Task: estimate the LDA (VWN) result for Ni5PtCo2 in I4/mmm (remark: doubtful: it includes the strain energy of another functional's geometry).
Answer: mixing enthalpy with respect to Pm-3m Ni3Co and Pm-3m Pt3Co -0.883 meV per atom

Task: estimate the LDA (VWN) result for NiPt5Co2 in #139 (remark: doubtful: it includes the strain energy of another functional's geometry).
Answer: mixing enthalpy with respect to Pm-3m Ni3Co and Pm-3m Pt3Co -4.963 meV per atom

Task: estimate the LDA (VWN) result for NiPt2Co in P4/mmm (remark: doubtful: it includes the strain energy of another functional's geometry).
Answer: mixing enthalpy with respect to Pm-3m Ni3Co and Pm-3m Pt3Co -33.35 meV per atom